DFT results

- ordered Sc₀.₅Al₀.₅N (No. 156): DD-PBE0 calculated minimum direct energy gap 4.507 eV
- ordered Hf₀.₅Zr₀.₅AsS (No. 44): r2SCAN meta-GGA cell volume per atom 19 Å³/atom
- ZnAu₂ (No. 139): r2SCAN meta-GGA formation enthalpy -0.2 eV atom⁻¹
- NbRb₃Se₃Te (No. 160): DFT (PBEsol) elastic stiffness c33 27.70 GPa, elastic stiffness c44 12.05 GPa, Voigt-Reuss-Hill Poisson ratio ν_VRH 0.313, longitudinal sound speed in the polycrystalline material 2.367 km/s, transverse acoustic velocity vT in polycrystalline form 1.235 km/s, Debye temperature derived from elastic moduli 124.5 K
- 2H-MoTe₂, +1% strain along [112̄0], no Poisson relaxation: rev-vdW-DF2 total energy per atom referenced to zero strain 0.886 meV per atom, uniaxial normal stress (compression negative) 1.179 GPa
- GaIn₂Te₃ (No. 164): PET-MAD-S 1.6 (machine-learned potential) bulk modulus 39 GPa
- MnLa₃Sb (No. 99): PBEsol+DMFT largest paramagnetic-state d-shell local moment at long times 0.353 μB, max. d-shell μ_inst 1.912 μB, ratio of the quasiparticle effective mass to the band mass 1.172
- AlIn₅As₂Sb₄ (No. 156): r2SCAN meta-GGA volumetric mass density 5.359 g/cm^3, avg. NN distance rNN 2.710 angstrom, unit-cell parameter a 4.487 angstrom, c 22.00 angstrom, mean In-site bond distance (CN = 4) 2.759 angstrom